First-principles data

CH3-functionalized a-SiO2 with 4.1 Si-CH3 sites per nm², C atom (in a molecule with no bond to the surface; bonded to 2 H and 2 C) of intact adsorbed (3-aminopropyl)triethoxysilane, at a coverage of 0.69/nm² by r2SCAN+rVV10 (remark: one small patch, and a learned potential made the glass) => d_min(C–H) 1.09 Å, d_max(C–H) 1.10 Å, shortest C–C bond length 1.53 Å, max. C-C bond distance 1.54 Å, z coordinate relative to the highest non-hydrogen atom of the slab without adsorbate -0.9 Å
hydroxylated monoclinic HfO2(-111), with 2.3 terminal OH and 2.3 bridging OH per nm², C atom (bonded to 3 H and N; one of 8 alike) of intact adsorbed Zr(NMe2)4, coverage 0.76 per nm² by r2SCAN+rVV10 (remark: at best metastable, as a reacted form is lower) => d_min(C–H) 1.09 Å, d_max(C–H) 1.10 Å, d(C–N) 1.47 Å, z coordinate relative to the highest non-hydrogen atom of the slab without adsorbate 1.3 Å